DFT results

a-In-Zn-O (cation ratio In:Zn = 1:5), O atom (bonded to 1 In and 4 Zn; to 4 Zn without the defect; 2.51 Å from the defect) at interstitial H (charge -1; as H on metal; nearest metals Zn at 1.6 Å, Zn at 1.9 Å, Zn at 2.4 Å, Zn at 2.4 Å and Zn at 2.9 Å) | HSE06 on r²SCAN geometries (remark: such values missed their lab check; a learned potential made the glass; usually not the lowest form at this charge) | quadrupole coupling C_Q of ¹⁷O: 0.75 MHz
cubic Al1 Ru1 (Pm-3m, No. 221), under uniaxial tension along [211], all other stress components relaxed | r2SCAN meta-GGA (remark: run without spin, though a magnetic state lies lower at the highest stress) | transverse strain (perpendicular to the load and to [01-1], at 1% tensile strain): -0.2 % | transverse strain (perpendicular to the load and to [01-1], at 2.5% tensile strain): -0.5 % | transverse strain (perpendicular to the load and to [01-1], at 5% tensile strain): -0.9 % | transverse strain (perpendicular to the load and to [01-1], at 7.5% tensile strain): -1.3 % | transverse strain (perpendicular to the load and to [01-1], at 10% tensile strain): -1.7 % | transverse strain (perpendicular to the load and to [01-1], at 12.5% tensile strain): -2.0 %
Ni in place of one Si atom 3.5 Å below the Ni-terminated δ-Ni2Si(100) surface, unit cell with b < a < c | BEEF-vdW on rescaled rev-vdW-DF2 geometries (remark: the same calculation in rev-vdW-DF2 missed its lab check on pure metals; the clean slab may be magnetic) | substitution energy (Ni taken from ferromagnetic solid Ni, Si returned to solid Si): 1.72 eV
first intermediate in the aqueous cleavage of the Si-O bond of SiF3-OSiH3 (a cluster model of SiO2) by acid hydrolysis with H3O⁺, 3 further explicit waters, etchant at 1 mol/L, associative path; at this point: adduct | ωB97M-V/SMD//B3LYP-D4 | Si-O Wiberg bond order (bond to the leaving group): 0.71 | intrinsic atomic orbital charge on the central Si: 2.04 e | intrinsic atomic orbital charge on the leaving O: -1.03 e